With B3LYP, we obtain for the point defect Bi(Pt) in PtTeCl2 (space group P2_1/m) (on 1 of 8 sublattice sites) a calculated largest E_g near the Fermi energy of 1.310 eV, a calculated energy of the lowest unoccupied state relative to the highest occupied state of 1.310 eV, a total spin magnetic moment of the cell of 1 μ_B and a maximum atom-resolved spin moment of 0.381 μ_B.
With GGA-PBEsol, we obtain for the point defect Zr(Ga)^× in Zr5Ga2Sb (space group Fmmm) (32 atoms per supercell, pure elements as reference) a ΔE_f of 1.9 eV.
With r²SCAN+SOC, we obtain for the (100) facet of TaRu2Ge (space group I4/mmm) (6.2-Å-thick slab) an electron work function of 4.5 eV.
Calculations on Bi2S3O12 (space group C2/c) with GW (G₀W₀@r²SCAN) yield a calculated largest E_g near the Fermi energy of 6.838 eV and a calculated energy of the lowest unoccupied state relative to the highest occupied state of 6.838 eV.
Calculations on the (010) facet of MnCoB2 (space group Pmc2_1) (4.0-Å-thick slab) with r²SCAN (remark: doubtful) yield a spin polarisation near the Fermi level of -5.65 %.
Calculations on Cs2MgI4 (space group I4/mmm) with HSE yield an E_f of -1.5 eV atom⁻¹.
Calculations on the (111) facet of Sc6Ga2N (space group Fm-3m) (20.1-Å-thick slab) with r²SCAN+rVV10 yield a DOS near E_F (about ±0.2 eV) of 0.939 states/eV per atom.
Calculations on Au substituting for Pt (site 1 of 3) in Pt3Ni2CuAl9 (space group P3m1) (1 in 9) with MACE-MPA-0 (machine-learned potential) yield a ΔE_sub of 1.6 eV.
Calculations on Ti2Co3Si (space group P63/mmc) with MACE-MPA-0 (machine-learned potential) yield a cell volume per atom of 12 Å3/atom.
Calculations on NbVMo2Se6Te2 (space group Imm2) with rev-vdW-DF2 yield a cell volume per atom of 22 Å3/atom.
Calculations on the point defect V(Ga)^× (next to 2 As and 2 P) in ordered Ga0.5Al0.5P0.25As0.75 (space group Pmm2) (32-atom supercell) with GGA-PBEsol (remark: doubtful: the moment doesn't fit the electron count, so bands are partly filled on this k-mesh) yield a total spin magnetic moment of the cell of 1.841 μ_B and a maximum atom-resolved spin moment of 0.185 μ_B.
With HSE, we obtain for the (111) surface of USn3 (space group Pm-3m) (7.9 Å film) (remark: not the ground state; doubtful) a DOS near E_F (about ±0.2 eV) of 0.476 states/eV per atom.
With MS-PBEl, we obtain for the (010) facet of ScWO4 (space group Cmmm) (3.5-Å-thick slab) (remark: doubtful: it includes the strain energy of another functional's geometry) a γ_surf of 0.9 J m-2.
Calculations on the point defect Te(In) in InAs (on 1 of 16 sublattice sites) with SevenNet-0 (machine-learned potential) yield a ΔE_sub of 1.2 eV.
Calculations on ordered Cs0.5Rb0.5MnBr3 (space group P-6m2) with HSE (remark: not the ground state) yield a maximum atom-resolved spin moment of 4.655 μ_B and a CsMnBr3–RbMnBr3 mixing energy (P63/mmc endmembers as reference) of 0.880 meV per atom.
With r²SCAN+SOC, we obtain for the point defect Sr(Ba) in BaCa2Au2 (space group Cmc2_1) (on 1 of 6 sublattice sites) a DOS near E_F (about ±0.4 eV) of 0.638 states/eV per atom.
Calculations on Sc5As4Se (space group Immm) with r²SCAN+SOC yield a DOS near E_F (about ±0.2 eV) of 0.206 states/eV per atom.
Calculations on the (010) surface of WMoIrAg (space group Pmm2) (11.2 Å film) with GGA-PBEsol yield a γ_surf of 2.3 J m-2.
Calculations on the point defect Au(Ge)^× (site 2 of 3) in La2MnAu3Ge4 (space group P-4m2) (30 atoms per supercell, pure elements as reference) with GGA-PBEsol yield a ΔE_f of 0.2 eV.
With HSE, we obtain for a neutral Sr vacancy in SrTaNO2 (space group P4mm) (30-atom cell) (remark: doubtful: the run may have ended in a false, metastable or unconverged electronic or spin state) a calculated largest E_g near the Fermi energy of 1.895 eV and a calculated energy of the lowest unoccupied state relative to the highest occupied state of 0.000 eV. Experimentally, undoped SrTaNO2 (perovskite, I4/mcm) has an optical gap of 2.1 eV (powder, 298 K, diffuse reflectance onset).
Calculations on Mg3ZnAl3Ge2 (space group P-62m) with r²SCAN yield a DOS near E_F (about ±0.2 eV) of 0.220 states/eV per atom.
With GGA-PBEsol, we obtain for CaCu2GeS4 (space group I-42m) (remark: without LO-TO splitting) a maximum zone-center phonon frequency (no LO-TO splitting) of 387 cm⁻¹.
With GGA-PBEsol, we obtain for AgCl (space group R3m) a lattice constant a of 4.178 angstrom, a c-axis length of 40.47 angstrom, a ρ of 4.668 g/cc, a ⟨d_NN⟩ of 2.546 angstrom and a shortest interatomic contact of 2.545 angstrom. In experiments on AgCl (phase not stated), the density is 5.652 g/cm³ (single crystal, 160 K).
Calculations on Cd2Hg2ZnTe5 (space group I-4m2) with SevenNet-l3i5 (machine-learned potential) yield an elastic stiffness c44 of 19.10 GPa, a ν_H of 0.334, a v_L (polycrystal) of 2.909 km s⁻¹, an aggregate shear-wave velocity V_S of 1.454 km s⁻¹ and a θ_D from the mean sound velocity of 148.2 K.
Calculations on the point defect Sn(As) in a sheet of Co2AsTe2 (on 1 of 7 sublattice sites) with GGA-PBEsol (remark: doubtful) yield an electron work function of 4.6 eV.
Calculations on LuPd2Si (space group Pnma) with GGA-PBEsol yield a cell volume per atom of 17 Å3/atom.
With r²SCAN, we obtain for a neutral Al vacancy in In3Al2N5 (space group Imm2) (30-atom cell) a mean outward relaxation of the nearest neighbours around the defect of 0.320 angstrom and a greatest distance moved by any host atom of 0.370 angstrom.
With r²SCAN, we obtain for the (110) facet of L21 Co2MnGa (6.0-Å-thick slab) a net magnetization of 1.4 μB per atom.
With r²SCAN, we obtain for the point defect V(K)^× (7-fold site) in K2CuBr3 (space group Pnma) (48-atom supercell) a calculated largest E_g near the Fermi energy of 2.533 eV and a calculated energy of the lowest unoccupied state relative to the highest occupied state of 0.000 eV.
With MS0, we obtain for Ti6MoFe (space group I4/mmm) a DOS near E_F (about ±0.4 eV) of 1.230 states/eV per atom.
Calculations on the point defect V(Pb)^× in antiperovskite La3PbC (40 atoms per supercell, pure elements as reference) with DFT-LDA yield a ΔE_f of 3.9 eV.
With WC, we obtain for BeCdGe2As4 (space group I-4) a calculated band gap E_g of 0.3 eV.